First-principles data

1. Ca2PbO4 in #55: HSE06 magnetization M 0.0 μB/atom
2. Cs2CuSbSe4 in I-4: HSE06 magnetization M 0.0 μB/atom
3. Au3Sc2GaO6 in #12: r2SCAN magnetization M 0.0 μB/atom
4. Rh8H7 in #225: PBEsol magnetization M 0.0 μB/atom
5. Lu6Y6Ni2CuGa3Ge6 in #6: r2SCAN (remark: the magnetic order is undecided) magnetization M 0.0 μB/atom
6. TlLaW2O8 in P2: r2SCAN magnetization M 0.0 μB/atom
7. SrSiP2 in I-42d: HSEsol magnetization M 0.0 μB/atom
8. HfO in Fm-3m: r2SCAN magnetization M 0.0 μB/atom
9. La2Gd4O9 in #12: r2SCAN magnetization M 0.0 μB/atom
10. Zr2Pd9Hg in #123: r2SCAN magnetization M 0.0 μB/atom
11. W24Mo3TcGeAs in #99: r2SCAN magnetization M 0.0 μB/atom
12. Zr4BN2 in #63: r2SCAN magnetization M 0.0 μB/atom